DFT results

DFT-PBEsol predicts that the (10-10) surface of In2BiTe3 in P-3m1 (7.7 Å film) has a work function of 4.2 eV.
MEAM (force field) predicts that the (110) surface of MnFeNi2 in Pmmm (8.0 Å film) (remark: not the ground state) has a surface energy of 1.7 J/m2.
DFT (r2SCAN) predicts that the (110) surface of TiSiGe in F222 (6.3 Å film) (remark: doubtful: it includes the strain energy of another functional's geometry) has a surface energy of 1.6 J/m2.
DFT-PBE gives MgGeTi2O6 in R3 a density of 4.254 g/cm³, a mean distance to the nearest neighbour of 1.944 Å, a lattice constant a of 5.198 Å, a lattice constant c of 14.44 Å and a mean distance from Ti to its 6 nearest neighbours of 2.007 Å.
DFT (LDA) gives Ti2HfCN2 in P-3m1 (remark: without LO-TO splitting) a highest zone-center phonon frequency of 641 cm-1.
SCAN predicts that Ta2Nb3VN6 in P3 has a formation energy of -1.3 eV/atom.
PBE+D3(BJ) gives P substituting for Se in Al4SeS3 in P3m1 (1 in 4) a largest spin moment on one atom of 0.194 μB.
DFT (LDA) gives ordered Mg0.5Hg0.5S in P4/mmm a density of states within about 0.2 eV of the Fermi level of 0.232 states/eV per atom and a mean Fermi velocity of 5.589 10⁵ m/s.
DFT (LDA) predicts that a neutral vacancy on the Pt sublattice in half-Heusler ScPtSb (24-atom cell, from the pure elements) (remark: doubtful: it includes the strain energy of another functional's geometry) has a formation energy of 2.5 eV.
PET-OMat-S (machine-learned potential) gives the (100) surface of Si2CGe in Pmn21 (5.0 Å film) a surface energy of 0.9 J/m2.
DFT-PBE gives a neutral vacancy on the O sublattice (site 2 of 3) in Pb2TeO5 in C2/c (32-atom cell) a computed widest gap near the Fermi level of 2.097 eV and a computed gap between filled and empty levels of 2.097 eV.
DFT-PBEsol predicts that WC-type niobium mononitride (remark: doubtful: it includes the strain energy of another functional's geometry) has a formation energy of -1.4 eV/atom. As measured, NbN (phase not stated) has a formation enthalpy of -59 kcal/mol, or -1.28 eV/atom (298 K).
DFT-PBEsol gives a neutral In-on-As antisite defect in ordered InSb0.75As0.25 in P-43m (32-atom cell, from the pure elements) (remark: doubtful) a formation energy of 1.2 eV.
PBE+D3(BJ) gives a nanosheet of ZrPtSe2Te2 in Pm (2 layers) a mean distance to the nearest neighbour of 2.619 Å, a height between the outermost atoms of 9.444 Å and a mean spacing of the layers of 5.939 Å.
DFT (LDA) gives the (101) surface of Y2BiO2 in I4/mmm (3.7 Å film) (remark: doubtful: it includes the strain energy of another functional's geometry) a surface energy of 1.1 J/m2.
DFT (LDA) predicts that the (100) surface of Co3Pd in Imm2 (7.7 Å film) has a net magnetic moment of 1.4 μB/atom.
DFT-PBE predicts that a (001) slab of MnO (manganese monoxide) (about 11 Å thick) (remark: not the ground state) has a lattice constant a of 3.144 Å, a mean distance to the nearest neighbour of 2.221 Å and a height between the outermost atoms of 8.988 Å.
SevenNet-0 (machine-learned potential) gives a Si-on-Sb substitution in SrHfSb2 in R-3m (1 in 14) a substitution energy of 0.9 eV.
MACE-MPA-0 (machine-learned potential) gives a P-on-Ge substitution (3-fold site) in SnSi2CGe2 in P3m1 (under -2% of biaxial strain in the (0001) plane (on the ordered crystal's own axes), 1 in 8) a substitution energy of -0.5 eV.
PBE+D3(BJ) predicts that a neutral Ga-on-Te antisite defect in ordered GaTe0.25Se0.75 in P3m1 (32-atom cell) has a mean outward shift of the defect site's first shell of neighbours of -0.166 Å and a largest shift of a host atom of 0.207 Å.
MACE-MPA-0 (machine-learned potential) predicts that α-cristobalite SiO2 in P41212 has a formation energy of -3.0 eV/atom. Measurements on SiO2 (P41212) find a formation enthalpy of -909.5 kJ/mol (α-cristobalite, 298 K).
DFT-PBEsol gives the (110) surface of SrN2 (strontium diazenide) in I4/mmm (13.6 Å film) a density of states within about 0.2 eV of the Fermi level of 0.557 states/eV per atom.
DFT-PBEsol predicts that the (100) surface of Mg3SSeTe in Imm2 (6.4 Å film) has a surface energy of 0.5 J/m2.
hybrid DFT (HSE06) predicts that a nanosheet of ordered Sn0.5Ge0.5O has a computed band gap of 3.5 eV.
DFT-PBEsol gives the (001) surface of rock-salt hafnium monocarbide (11.6 Å film) a density of states within about 0.2 eV of the Fermi level of 0.150 states/eV per atom.
DFT-PBEsol predicts that a nanosheet of GeSb2SeTe3 (remark: doubtful) has an ionization energy of 5.8 eV.
DFT (r2SCAN) gives a nanosheet of CrAsS4 (remark: not the ground state) a mean distance to the nearest neighbour of 2.213 Å, a height between the outermost atoms of 3.667 Å, a lattice constant a of 7.294 Å, a lattice constant b of 11.30 Å and a mean distance from As to its 4 nearest neighbours of 2.184 Å.
DFT-PBEsol gives a (100) slab of SnSb (tin antimonide) (about 15 Å thick, with Ge for the outermost Sn) a density of states within about 0.2 eV of the Fermi level of 0.492 states/eV per atom.
SevenNet-l3i5+D3(BJ) (machine-learned potential) gives BaTa2O6 (barium metatantalate) in Pbam a shear modulus (Hill average) of 65.47 GPa and a Young's modulus (Hill average) of 167.8 GPa.
DFT-PBE gives TaW3N4 in C2 a density of states within about 0.4 eV of the Fermi level of 0.473 states/eV per atom.
DFT-PBE gives Al5GaAs4Sb2 in Cm (remark: doubtful) a static dielectric constant of 13.
DFT-PBEsol predicts that a neutral vacancy on the Ga sublattice in ordered CuGa0.5Al0.5O2 in P-3m1 (32-atom cell) has a mean outward shift of the defect site's first shell of neighbours of 0.110 Å and a largest shift of a host atom of 0.128 Å.